Within SevenNet-0 (machine-learned potential), Ge<sub>2</sub>Mn<sub>12</sub>SiSn (space group Fm-3, No. 202) is found to have a bulk modulus of 176 GPa.
Ta2NbMo5 (space group I4/mmm) was studied in SevenNet-l3i5 (machine-learned potential), where its bulk modulus equals 244 GPa.
MgPt<sub>8</sub> (space group I4/mmm, No. 139) was studied in EAM (force field), where its bulk modulus equals 240 GPa.
Within SevenNet-l3i5 (machine-learned potential), AsCoCuLuP (space group C222<sub>1</sub>, No. 20) (remark: doubtful: it relaxed to a cell whose proportions differ from the given one's by over 8%) is found to have a bulk modulus of 102 GPa.
Within SevenNet-l3i5 (machine-learned potential), Cr<sub>3</sub>Mn<sub>3</sub>RuV (space group Pmmm, No. 47) is found to have a bulk modulus of 179 GPa.
Within EAM (force field), AlCu<sub>2</sub>Ni<sub>12</sub>Pt (space group I4/mmm, No. 139) is found to have a bulk modulus of 167 GPa.
Within MACE-MPA-0 (machine-learned potential), AgCa<sub>2</sub>Cu<sub>3</sub>P<sub>4</sub> (space group P-4m2, No. 115) is found to have a bulk modulus of 81 GPa.
In<sub>2</sub>Ni<sub>2</sub>Sr (space group C2/m, No. 12) was studied in GGA-PBEsol, where its bulk modulus equals 64 GPa.
Cu4GaGe (space group Imma) was studied in PET-MAD-S 1.6 (machine-learned potential), where its bulk modulus equals 118 GPa.
Hf<sub>2</sub>O<sub>12</sub>Y<sub>4</sub>Zr (space group P1, No. 1) was studied in SevenNet-l3i5+D3(BJ) (machine-learned potential), where its bulk modulus equals 164 GPa.
Within EAM (force field), Al<sub>2</sub>Cu<sub>2</sub>Ni (space group Cm, No. 8) is found to have a bulk modulus of 82 GPa.
Ni4Cu (space group I4/mmm) was studied in EAM (force field), where its bulk modulus equals 167 GPa.
Within SevenNet-l3i5 (machine-learned potential), O<sub>4</sub>TiV (space group P2<sub>1</sub>/m, No. 11) is found to have a bulk modulus of 78 GPa.
Hg<sub>2</sub>Mg<sub>2</sub>SeTe<sub>3</sub> (space group Pm, No. 6) was studied in PET-OMAD-S (machine-learned potential), where its bulk modulus equals 38 GPa.
WFePt2 (space group I4/mmm) was studied in MACE-MPA-0 (machine-learned potential), where its bulk modulus equals 283 GPa.
ZrTa2Nb3 (space group P4/mmm) was studied in PET-OMAD-S (machine-learned potential), where its bulk modulus equals 135 GPa.
NiAs-type TeZr was studied in r²SCAN, where its bulk modulus equals 99 GPa.
Within GGA-PBEsol, Mg2Au4AgAl (space group R-3m) is found to have a bulk modulus of 116 GPa.
Within PET-OMat-S (machine-learned potential), CuF<sub>6</sub>Ni (space group R-3, No. 148) is found to have a bulk modulus of 40 GPa.
Pt<sub>8</sub>Te (space group I4/mmm, No. 139) was studied in GGA-PBEsol, where its bulk modulus equals 249 GPa.
Ag<sub>2</sub>CaF<sub>8</sub>Zn (space group C2/m, No. 12) was studied in PET-MAD-S 1.6 (machine-learned potential), where its bulk modulus equals 73 GPa.
Al<sub>3</sub>TiZr<sub>2</sub> (space group P6<sub>3</sub>/mmc, No. 194) was studied in GGA-PBEsol, where its bulk modulus equals 115 GPa.
CoFeNi<sub>10</sub>Pd<sub>4</sub> (space group C2/m, No. 12) was studied in SevenNet-0 (machine-learned potential), where its bulk modulus equals 186 GPa.
Within GGA-PBEsol, Ca<sub>2</sub>MgS<sub>3</sub> (space group Immm, No. 71) is found to have a bulk modulus of 66 GPa.
Mg3ZnW4O16 (space group C2) was studied in PET-OMAD-S (machine-learned potential), where its bulk modulus equals 143 GPa.
Cu<sub>2</sub>HfSe<sub>3</sub> (space group P2<sub>1</sub>/m, No. 11) was studied in PET-MAD-S 1.6 (machine-learned potential), where its bulk modulus equals 42 GPa.
Within PET-OMat-S (machine-learned potential), RhSc<sub>3</sub> (space group Pnma, No. 62) is found to have a bulk modulus of 71 GPa.
CdS<sub>4</sub>SeZn<sub>4</sub> (space group I-4m2, No. 119) was studied in GGA-PBEsol, where its bulk modulus equals 72 GPa.
Within PET-OMAD-S+D3(BJ) (machine-learned potential), Mg<sub>5</sub>Se<sub>4</sub>SrTe<sub>2</sub> (space group C2, No. 5) is found to have a bulk modulus of 58 GPa.
Within r²SCAN, BeCd3SeTe3 (space group Cm) is found to have a bulk modulus of 45 GPa.
LaO<sub>8</sub>Sr<sub>2</sub>Y (space group Cm, No. 8) was studied in GGA-PBEsol, where its bulk modulus equals 76 GPa.
Within SevenNet-0 (machine-learned potential), Ba4Pb2HfO8 (space group I4/mmm) is found to have a bulk modulus of 74 GPa.